DFT results

Mn$_{3}$MoSi$_{2}$C$_{2}$ (P3m1) by r²SCAN => E$_{f}$ -0.09 eV per atom
Mn$_{2}$MgNa$_{2}$P$_{2}$F$_{2}$ (Cmce) by r²SCAN => volume 14.8 Å³ per atom
Sc5MgSi (C2/c) by r²SCAN => volume 23.1 Å³ per atom
Sc$_{2}$LiO$_{3}$ (Immm) by derived from the RPA on formation and cohesion (on r2SCAN's orbitals) => formation energy per oxygen atom in the random phase approximation -6.34 eV
CaSiO$_{3}$ (Imma), (110) surface plane by r²SCAN => surface energy 1.43 J/m^2
Ni$_{2}$SbP (P2$_{1}$/c) by r2SCAN+rVV10 => volume 14.5 Å³ per atom
Ag$_{4}$Ca$_{3}$Si$_{3}$ (Pmc2$_{1}$) by r²SCAN => volume 21.6 Å³ per atom
Ti3MoN5 (Cmc21) by r²SCAN => crystal density 5.58 g/cm3, cohesive energy per atom 6.32 eV per atom, density of states at the Fermi level 0.20 per eV per atom
TiNb2O6 (P42/mnm) by r2SCAN+U+rVV10 => crystal density 5.28 g/cm3, density of states at the Fermi level 0.261 per eV per atom
Ca3Zr4As3 (Im-3m) by r²SCAN => crystal density 4.76 g/cm3, E$_{compound}$ − E$_{competing}$ phases 306 meV atom⁻¹, cohesive energy per atom 4.49 eV per atom, density of states at the Fermi level 0.65 per eV per atom
CaFe3Ti4O12 (Im-3) by r2SCAN+U => E$_{f}$ -2.78 eV per atom
Ba2CeTi3H3O6 (P63/mmc) by r²SCAN => maximum local magnetic moment 1.14 μ_B, μ$_{0M}$ 0.00 T, magnitude of the spin polarisation P at the Fermi energy 0.00 %, lowest energy among non-FM spin configurations, referenced to FM -4 meV per magnetic atom
K$_{2}$Fe$_{5}$Ge$_{6}$O$_{22}$H$_{3}$ (P3) by r2SCAN+U (remark: the magnetic order is undecided) => total magnetic moment per atom 0.13 Bohr magnetons per atom
SrZr2N2S2 (R-3m) by r²SCAN => E$_{f}$ -2.01 eV per atom
Sn$_{2}$RuSc (P4/nmm) by r²SCAN => volume 20.9 Å³ per atom
Ca2VWO6 (P21/c) by r2SCAN+U => theoretical energy band gap 1.08 eV